{"formula": "oxygen vacancy (V_O) close to the interface of arsenic-terminated In0.5Ga0.5As(001) with Al2O3", "case": "1.3 Å into the amorphous Al2O3 from interface 2, the lower As-terminated (001) face of In0.5Ga0.5As against Al2O3, at a site bonded to 3 Al", "xc": "r2SCAN meta-GGA", "remark": "one site in one model; shallow levels aren't counted; includes a wider rearrangement of the stack; a lower structure may be missing", "stable charge state q at E_F = E_V (In0.5Ga0.5As) [e]": 2, "stable charge state for the Fermi level at the In0.5Ga0.5As conduction band minimum [e]": 0.00}